First-principles data

Calculations on C randomly substituted for N in titanium(III) nitride (TiN) (#225) (concentration 12% on the nitrogen sublattice, 5.8 per 100 sites overall) with GGA-PBEsol yield a typical dNN(C–C) of 2.99 angstrom, a typical distance d(C–N) to the closest N atom of 2.98 angstrom, a typical distance d(C–Ti) to the closest Ti atom of 2.09 angstrom, a typical dNN(N–N) of 2.97 angstrom, a typical distance d(N–Ti) to the closest Ti atom of 2.10 angstrom and a typical dNN(Ti–Ti) of 2.97 angstrom. Calculations on a Si dopant on a Hf site next to an Al dopant on a Hf site in m-hafnium dioxide (net charge -1 e) with r²SCAN yield a QTAIM charge of a single Hf atom 3.9 Å away from the defect centre of 2.64 e, a QTAIM charge of a single O atom 4.4 Å away from the defect centre of -1.29 e, a QTAIM charge of a single Hf atom 5.3 Å away from the defect centre of 2.64 e and a QTAIM charge of a single O atom 6.0 Å away from the defect centre of -1.29 e. With RPBE//rev-vdW-DF2, we obtain for the reaction Al(CH3)2(Cp)* → Al(CH3)2* + (Cp)* on Al/Ir-terminated IrAl(110) (remark: this method puts whole depositions too far uphill) a ΔrE for separately adsorbed species of 0.00 eV. Calculations on an O atom (bonded to 1 In, 1 Ga and 1 Zn; to 1 In, 1 Ga and 2 Zn without the defect; 3.19 Å from the defect) at an O vacancy holding one H (charge -1; as H on metal; the missing O was bonded to 1 Ga and 2 Zn; nearest metals Ga at 1.7 Å, Zn at 1.9 Å, Zn at 2.1 Å, Ga at 3.2 Å and Ga at 3.6 Å) in glassy InGaZnO4 with r²SCAN (remark: such values missed their lab check; a learned potential made the glass; it may ionize in a larger cell; metals trap two of the electrons, and in HSE06 such forms are almost never as stable as charge +1) yield a ¹⁷O NMR quadrupolar coupling parameter C_Q of 5.43 MHz and an electric-field-gradient (EFG) asymmetry η of 0.16.